{"compound": "the reaction Ir(CH2CHCHCH2)(Cp)* → Ir(CH2CHCHCH2)* + (Cp)* on Ir(211) precovered with 5.5 H per nm²", "system": "1.82 nm² cell", "method": "r²SCAN+rVV10//rev-vdW-DF2", "remark": "the same calculation in rev-vdW-DF2 missed its lab check on clean surfaces' barriers; the barrier may be far too high, as the path may not begin at the reactant's lowest pose; the clean surface was searched harder than the layer; DFT didn't follow the whole path; the clean surface's value is doubtful; it binds differently on the clean surface", "transition-state destabilisation relative to the clean surface, both energies referenced to the gas (positive = less stable) [eV]": 2.77}
{"compound": "N2H4* dissociation to NH2NH* and H* on the Rh(211) surface at a Cp precoverage of 1.7 nm⁻²", "system": "1.78 nm² of surface per periodic cell", "method": "RPBE//rev-vdW-DF2", "remark": "the search may have missed a lower arrangement of the layer; the clean surface's cell may differ in width", "transition-state destabilisation relative to the clean surface, both energies referenced to the gas (positive = less stable) [eV]": 0.29}
{"compound": "elementary step MoO2Br2* → MoO2Br* + Br* on Al-covered Mo(321) with 5.4 preadsorbed Al atoms per nm²", "system": "1.11 nm² of surface per periodic cell", "method": "RPBE//rev-vdW-DF2", "remark": "the clean surface's value is doubtful", "transition-state destabilisation relative to the clean surface, both energies referenced to the gas (positive = less stable) [eV]": 1.41}
{"compound": "cleavage of CH3CH2OH* into CH3CH2O* and H* on the (0001) face of ruthenium predosed with 3.1 Me-amd per square nanometre", "system": "1.59 nm² cell, Me-amd: N,N'-dimethylacetamidinate", "method": "optB88-vdW//rev-vdW-DF2", "remark": "the same calculation in rev-vdW-DF2 missed its lab check on clean surfaces' barriers; it binds differently on the clean surface; the clean surface's cell may differ in width", "transition-state destabilisation relative to the clean surface, both energies referenced to the gas (positive = less stable) [eV]": 0.35}